DFT results

reaction NSi2H6(g) → SiH3NSiH2(g) + H(g), parent molecule: disilylaminyl radical
functional: CCSD(T)//ωB97X-D3(BJ)
remark: not checked against measurements
bond dissociation energy at 0 K: 1.66 eV

an isolated pair of neutral V and Cr atoms, lowest electronic state found, spin-unrestricted
functional: scalar-relativistic r2SCAN
remark: spin-contaminated, so the true ground state's may differ
net number of unpaired spins (0.2 Å apart): 1
net number of unpaired spins (1.5 Å apart): 1
net number of unpaired spins (1.6 Å apart): 1
net number of unpaired spins (1.8 Å apart): 1

diamond cubic Si, Ge-N pair (Ge_Si–N_i), charge 0, Cs symmetry, local vibrational mode: the highest of 3 found about its light atoms
functional: PBEsol at r2SCAN's lattice
remark: further local modes may be missing
harmonic wavenumber (64-site cell, one k-point): 884 cm-1

Si_Ga-H complex near the a-Al2O3/a-InGaZnO4 interface, in the amorphous InGaZnO4, 2.1 Å away from interface 1
functional: HSE06 hybrid DFT
remark: one site in one model; includes a wider rearrangement of the stack; not checked against measurements
binding energy (positive if bound) relative to interstitial H 4.7 Å into the amorphous InGaZnO4 (Fermi level at the VBM of amorphous InGaZnO4): 0.25 eV
binding energy (positive if bound) relative to interstitial H 4.7 Å into the amorphous InGaZnO4 (Fermi level at mid-gap of amorphous InGaZnO4): 0.25 eV
binding energy (positive if bound) relative to interstitial H 4.7 Å into the amorphous InGaZnO4 (Fermi level at the CBM of amorphous InGaZnO4): 0.25 eV

SiH2 adsorbed on bare Rh(111), coverage 1.01 per nm², reacted: split into SiH (on Rh) and H (on Rh), 1 Si-H bond opened
functional: RPBE
remark: the same calculation in r2SCAN+rVV10 missed its lab check; other products may be lower
reactive adsorption energy from the gas (negative if exothermic): -4.33 eV

α-Al2O3 (surface orientation (0001), no adsorbates), ordered monolayer of the alcohol C18H38O (R-OH → RO* + H*, R = octadecyl, H* on a surface anion), packing density 5.11 molecules/nm², 1 per supercell
functional: optB88-vdW on rev-vdW-DF2 geometries
remark: this kind of calculation missed its lab check; such changes were mostly too negative
change in work function on coating (the step in the vacuum level, with no band bending): 0.92 eV

an isolated pair of neutral Ti and Cd atoms, lowest electronic state found, spin-unrestricted
functional: scalar-relativistic r2SCAN
expectation value of S² (2.2 Å apart): 6.01
expectation value of S² (2.4 Å apart): 6.01
expectation value of S² (2.6 Å apart): 6.01

a-In-Ga-O (cation ratio In:Ga = 1:2), Ga atom (bonded to 5 O; 2.93 Å from the defect) at interstitial H (charge -1; as a hydroxyl; nearest metals Ga at 2.5 Å, In at 2.6 Å, Ga at 2.6 Å, In at 2.8 Å and Ga at 2.9 Å)
functional: LAK on r2SCAN geometries
remark: such values missed their lab check; a learned potential made the glass; metals trap two of the electrons, and in HSE06 such forms are almost never as stable as charge +1; includes a lasting rearrangement of the glass
quadrupole coupling C_Q of ⁷¹Ga: 19.8 MHz

CH3C(CH2)(CH3)NH2(a) → CH3C(CH)(CH3)NH2(a) + H(a) on the Ru(0001) facet
functional: optB88-vdW//rev-vdW-DF2
remark: not checked against measurements
reaction energy (each species adsorbed separately): -0.25 eV

a-In-Ga-O (cation ratio In:Ga = 1:1), O atom (neighbours Ga at 1.86 Å (which has 3 O), Ga at 1.94 Å (5 O), In at 2.07 Å (7 O); 3.32 Å from the defect) at an O vacancy (charge 0; the missing O was bonded to 1 In and 2 Ga; nearest metals Ga at 1.6 Å, In at 1.6 Å, Ga at 2.7 Å, Ga at 3.0 Å and In at 3.2 Å)
functional: r2SCAN ΔSCF
remark: not checked against measurements; a learned potential made the glass
core-level O 1s binding-energy shift (relative to its element's mean in the defect-free film): -0.88 eV

one Ru atom on free-standing monolayer 1H-MoSe2 with O in place of one Se of the upper face
functional: RPBE on r2SCAN+rVV10 geometries
remark: the same calculation in r2SCAN+rVV10 missed its lab check
binding energy (at its deepest site, against the free atom, positive if bound): 2.10 eV
energy relative to the free atom (at the transition state for passing through): -0.71 eV
energy relative to an adatom on the pristine sheet (at its deepest site): -0.20 eV
energy relative to an adatom on the pristine sheet (at the transition state for passing through): 1.19 eV

ZrN [Fm-3m], free-standing 0.69 nm thick (100) film, 3 atomic layers, 300 K, current along [011], by projection on atomic spheres
functional: r2SCAN meta-GGA
share of the ballistic conductance (layer 1 from the top, Zr/N): 29.0 %
share of the ballistic conductance (layer 2 from the top, Zr/N): 41.9 %